Computed values

[TASK] Pb3 Se1 Te2 [#65], under an applied pressure of 2 GPa: density of electronic states g(E) within roughly 0.2 eV on either side of the Fermi level = 0.298 states/eV per atom
[rev-vdW-DF2] Au2 In1 Sc3 [#123]: density of electronic states g(E) within roughly 0.2 eV on either side of the Fermi level = 0.792 states/eV per atom
[HSE] Ag2 Hf5 Ta1 [#115], under uniaxial strain of +2.4% in the [001] direction: density of electronic states g(E) within roughly 0.2 eV on either side of the Fermi level = 0.670 states/eV per atom, E(ε) − E(0) = 7.448 meV/atom, uniaxial normal stress (compression negative) = 4.823 GPa
[rev-vdW-DF2] Mo2Se [P-3m1]: density of electronic states g(E) within roughly 0.2 eV on either side of the Fermi level = 0.834 states/eV per atom
[HSE] Al2 C3 W5 [#166]: density of electronic states g(E) within roughly 0.2 eV on either side of the Fermi level = 0.513 states/eV per atom
[rVV10] ordered Tl2S0.5Se0.5 [#12], biaxially strained by -1.6% in the (010) plane: density of electronic states g(E) within roughly 0.2 eV on either side of the Fermi level = 0.064 states/eV per atom, E(ε) − E(0) = 2.094 meV/atom, avg. in-plane stress (+ = tension) = -0.671 GPa
[EV93] Au5 Cu3 [#107], under an applied pressure of 2 GPa: density of electronic states g(E) within roughly 0.2 eV on either side of the Fermi level = 0.268 states/eV per atom
[r²SCAN] Ag1 Ti1 [#221], at the lattice parameters of TiRu: density of electronic states g(E) within roughly 0.2 eV on either side of the Fermi level = 0.658 states/eV per atom, ⟨vF⟩ = 3.837 10⁵ m/s, degree of spin polarisation around EF = 5.41 %, elastic constant C11 = 263.5 GPa, elastic constant C12 = 266.3 GPa, elastic constant C44 = 118.5 GPa
[v2-sregTM] Ag3 Ga1 Sr4 [#25], at the lattice parameters of Sr4Zn3Ga: density of electronic states g(E) within roughly 0.2 eV on either side of the Fermi level = 0.768 states/eV per atom
[r²SCAN] C2 Nb3 Sn2 Ti1 [#156]: density of electronic states g(E) within roughly 0.2 eV on either side of the Fermi level = 0.462 states/eV per atom, Voigt–Reuss–Hill shear modulus = 86.09 GPa, Hill-averaged Young's modulus = 218.9 GPa, elastic constant C11 = 254.0 GPa, elastic constant C12 = 86.80 GPa, elastic constant C13 = 122.6 GPa
[BEEF-vdW] Ir1 Pt3 W4 [#42], under uniaxial strain of +0.8% in the [010] direction: density of electronic states g(E) within roughly 0.2 eV on either side of the Fermi level = 0.583 states/eV per atom
[r²SCAN] ordered ScAgCuIn0.5Ga0.5 [#115]: density of electronic states g(E) within roughly 0.2 eV on either side of the Fermi level = 0.348 states/eV per atom, elastic constant C11 = 168.9 GPa, elastic constant C12 = 49.76 GPa, elastic constant C13 = 95.50 GPa, elastic constant C33 = 122.3 GPa, elastic constant C44 = 56.45 GPa